TaCo6Al (#187), Ta_Co⁰ (site 2 of 2), pure-element reservoirs, 24-atom supercell by r2SCAN+rVV10 (remark: doubtful: it includes the strain energy of another functional's geometry) → formation enthalpy 0.4 eV
PdSbF6 (#225), (001) slab, film 12.5 angstroms in thickness by r2SCAN+SOC → specific surface energy 0.1 J/m^2